Formula & Symmetry & System & Theory & Remark & Result & experiment \\
\hline
hexagonal gallium nitride & - & pair made of a substitutional Ge impurity at the Ga site and a Ga vacancy, charge 0, spin 1, about C1 symmetry, nucleus: Ga with 4 N at 1.92 to 1.95 Å, 1.93 Å from the atom with the most spin & hybrid DFT (HSE06) & the isotropic part lacks core polarization & A_iso(⁶⁹Ga) -48.1 MHz; anisotropic part (A∥ − a_iso)/2 of the ⁶⁹Ga hyperfine interaction 1.52 MHz & - \\
low-density amorphous InGaZnO4 (4.75 g/cm³) & - & O atom (bonded to 1 In, 2 Ga and 1 Zn; to 1 In and 2 Ga without the defect; 2.77 Å from the defect) at an O vacancy holding two H (charge +2; as one H on metal and a hydroxyl; the missing O was bonded to 2 In, 1 Ga and 1 Zn; nearest metals Zn at 2.0 Å, Ga at 2.1 Å, In at 2.6 Å, In at 2.7 Å and Ga at 3.3 Å) & HSE06 on r2SCAN geometries & such values missed their lab check; a learned potential made the glass & ¹⁷O quadrupolar coupling constant C_Q 3.44 MHz & - \\
silicon (Si) & Fd-3m, #227 & Pb_Si at the (111) intrinsic stacking fault, charge 0 & PBEsol on rescaled r2SCAN geometries (VASP) & not checked against measurements & segregation energy at the site closest to the fault plane (negative = bound) -0.080 eV & - \\
LaCuSi & P63/mmc, #194 & r2SCAN structure & hybrid DFT (HSE06) & - & vF (Fermi-surface average) 5.25 ×10⁵ m/s & - \\
m-hafnia & - & interstitial C atom, charge +1, spin 1/2, about C1 symmetry, nucleus: Hf with 7 O at 2.03 to 2.22 Å, 3.0 Å from the atom with the most spin & r2SCAN on HSE06 geometries & - & atomic spin population (Voronoi partitioning) 0.015 electrons & - \\
c-indium(III) oxide & - & pair made of a substitutional Ti impurity at the In site and the O self-interstitial, charge 0, spin 1/2, on the In site with 6 O at a mean 2.19 Å, about C1 symmetry, nucleus: In with 6 O at 2.13 to 2.25 Å, 3.03 Å from the atom with the most spin & r2SCAN on HSE06 geometries & this charge is never the stable one & ¹¹⁵In nuclear quadrupole coupling constant 134 MHz; atomic spin population (Voronoi partitioning) -0.003 electrons & - \\
monoclinic zirconium dioxide & - & substitutional Sn impurity at the Zr site, charge +1, spin 1/2, about C1 symmetry, nucleus: Zr with 7 O at 2.05 to 2.27 Å, 2.27 Å from the atom with the most spin & hybrid DFT (HSE06) & the isotropic part is numerically unsure by about 3 MHz; the isotropic part lacks core polarization & ⁹¹Zr hyperfine interaction tensor eigenvalue closest to zero 8.03 MHz; A(⁹¹Zr) principal value (middle in magnitude) 8.75 MHz; largest-magnitude principal value of the ⁹¹Zr hyperfine tensor 10.0 MHz & - \\
formation of TiI3* and an adsorbed nitrogen atom from TiNI3* on nitrogen/titanium-terminated TiN(100) & - & - & r2SCAN+rVV10//rev-vdW-DF2 & this method puts whole depositions too far uphill & reaction energy E_rxn, non-interacting separate adsorbates 2.62 eV & - \\
Bi7Cu4S12 & C2/m, #12 & r2SCAN structure, axes b < c < a & LAK + Boltzmann transport with a constant mean free path & not checked against measurements & transverse orbital magnetoresistance Δρ/ρ at Bλ = 100 T nm (averaged over three axes) 1.4 %; transverse orbital magnetoresistance Δρ/ρ at Bλ = 1000 T nm (averaged over three axes) 55 %; three-axis-averaged longitudinal orbital magnetoresistance at Bλ = 100 T·nm 0.71 %; three-axis-averaged longitudinal orbital magnetoresistance at Bλ = 1000 T·nm 17 % & - \\
gaseous IrOI2 & - & name: diiodooxoiridium & ωB97M-V//ωB97X-D3(BJ) & a ground state's spin is unsure & cation relaxation energy (E_relaxed − E_neutral geometry) -0.11 eV & - \\
gas-phase reaction SiCl3(CH2CH2CH3) + Si(NH2)3 → SiCl2(CH2CH2CH3) + SiCl(NH2)3 & - & second reactant: a molecular model of a K centre, which is a threefold Si with an unpaired electron; surface modeled: silicon nitride & CCSD(T)//ωB97X-D3(BJ) & not checked against measurements & ΔH of reaction at 298 K -31.2 kJ/mol & - \\
Ir_2 on clean rutile TiO2(110) & - & lowest form found, unreacted with the surface & r2SCAN+rVV10 & this method missed its lab check; depends on the slab's thickness & binding energy per atom relative to isolated adatoms (positive = bound) 1.32 eV; ΔE for detaching one adatom to infinite separation on the surface 2.63 eV; ΔE per atom relative to bulk metal 3.59 eV; per-atom atomization energy of the supported cluster, to free atoms and the bare surface 3.99 eV & - \\
ruthenium (0001) bearing a complete H adlayer in the fcc positions & - & C atom (in C11H24HfN3, which has no bond to the surface; bonded to H, 2 C and Hf; one of 5 alike) of reacted HfCp(NMe2)3 (turned into C11H24HfN3 (with H from the slab, with no bond to the surface)), coverage 0.99 per nm² & PBEsol ΔSCF on r2SCAN+rVV10 geometries & not checked against measurements; other products may be lower; the hole is probably overscreened in this small cell; a charge-transfer final state, so the main line may lie higher & core-level C 1s binding-energy shift (relative to C bonded to H, 2 C and Hf in gaseous HfCp(NMe2)3, after adding the adsorbate-free surface's work function) 0.77 eV & - \\
amorphous oxide of Ga and Zn in the atomic ratio 1:1 & - & O vacancy (charge +1; the missing O was bonded to 3 Ga; nearest metals Ga at 1.6 Å, Ga at 1.9 Å, Ga at 2.7 Å, Zn at 3.2 Å and Zn at 3.2 Å) & DFT (r2SCAN) & not checked against measurements; a learned potential made the glass; this form is never the stable one in HSE06 & rms width of the whole ESR spectrum from In, Ga and H hyperfine coupling 47.2 mT; standard deviation of the complete electron paramagnetic resonance line shape from hyperfine coupling to all indium, gallium and hydrogen nuclei but the single largest contributor 27.8 mT; normalized participation ratio of the spin density (~160-atom cell) 0.048 & - \\
antiparallel bilayer of CdI2-type PbCl2 on InSe midway between AbbA BaC and AbbA CbA stacking & - & sites lettered from the bottom, anions in capitals, strained to a common lattice & rev-vdW-DF2 & not checked against measurements; sensitive to the choice of valence shells & E − E(AbbA BaC) 17.66 meV per unit cell; interlayer spacing d (between the facing atomic planes) 3.103 Å & - \\
sphalerite-type AlN with Mg and Si occupying 12.5% and 12.5% of the cation sublattice, respectively & - & stress-free, one quasi-random Al36Mg6Si6N48 cell & r2SCAN+rVV10 & not checked against measurements & a-axis length 4.374 Å & - \\
gas-phase dissociative ionization e⁻ + SiEt → Si⁺ + C2H5 + 2 e⁻ & - & - & CCSD(T)//ωB97X-D3(BJ) & not checked against measurements & 0 K thermochemical limit for the reaction 10.89 eV & - \\
vacuum-separated Hf0.5Zr0.5O2 (101) slab containing 8 cation planes and constructed from the non-centrosymmetric orthorhombic structure (space group Pca2_1) & - & polar axis c, Hf and Zr in alternate planes, with 1 × (O²⁻ added on the positive face and O²⁻ taken off on the negative face) per 37 Å² cell & r2SCAN+rVV10 & not checked against measurements; it may have no barrier to the lower form; only metastable & d_7,8 (cation layers numbered from the P+ surface) 1.702 Å & - \\
a-In–Ga–Zn–O with cation ratio In:Ga:Zn = 5:1:3 & - & Zn atom (bonded to 3 O; 3.01 Å from the defect) at interstitial H (charge +1; as a hydroxyl; nearest metals Zn at 2.3 Å, In at 2.6 Å, In at 2.7 Å, In at 2.7 Å and Zn at 3.0 Å) & DFT (r2SCAN) & not checked against measurements; a learned potential made the glass; without the cell's charged background, about 0.2 eV higher per unit of positive charge; with the core hole its sign may differ & initial-state zinc 1s core-electron binding energy minus its mean value in the film without defects 1.06 eV; initial-state Zn 1s core-level shift (CLS) from the same atom's binding energy in the pristine structure 0.10 eV & - \\
substitutional Ni on Si sites at the (011) twin boundary of C54-TiSi2 & - & one solute atom per 1.13 nm², with a the shortest axis and c the longest & RPBE & not checked against measurements; the fracture surfaces are metastable & Rice-Wang change in work of separation per solute atom, solute at its most stable site on either fracture surface (negative if embrittling) -0.61 eV & - \\
gas-phase reaction Bi(NHtBu)3 → Bi(NH2)(NHtBu)2 + Me2C=CH2 & - & - & transition-state theory on ωB97M-V//PBE0-D3(BJ) & not checked against measurements & log10[k∞(200 °C)/s⁻¹] -16.4; log10[k∞(300 °C)/s⁻¹] -11.1; log10[k∞(400 °C)/s⁻¹] -7.4 & - \\
W & Im-3m & under a constant hydrostatic tension of 2 GPa, in tension along [111], other stresses relaxed, stress and strain counted from the hydrostatic state & RPBE & - & true stress at 15% tensile strain 29.8 GPa; true stress at 17.5% tensile strain 32.6 GPa; true stress at 20% tensile strain 34.8 GPa; true stress at 22.5% tensile strain 36.4 GPa; true stress at 25% tensile strain 37.0 GPa; true stress at 27.5% tensile strain 36.0 GPa & - \\
zinc-blende indium phosphide & - & substitutional C impurity at the In site & r2SCAN+rVV10 with HSE06 band edges & this method missed its lab check & donor level (+/0) above Ev 0.88 eV; donor ionization energy (+/0) 0.54 eV; acceptor ionization energy (0/-) 1.25 eV; acceptor level (0/-) below Ec 0.17 eV & InP (F-43m): defect level above the valence band = 0.041 eV (for C, acceptor) \\
free pair of neutral nitrogen and selenium atoms & - & lowest electronic state found, classical scattering by the repulsive part of the potential, by centre-of-mass energy & scalar-relativistic Hartree-Fock & not checked against measurements & diffusion cross-section Q⁽¹⁾ at E = 100 eV 2.50 Å²; diffusion cross-section Q⁽¹⁾ at E = 300 eV 1.43 Å²; diffusion cross-section Q⁽¹⁾ at E = 1000 eV 0.650 Å²; diffusion cross-section Q⁽¹⁾ at E = 3000 eV 0.284 Å² & - \\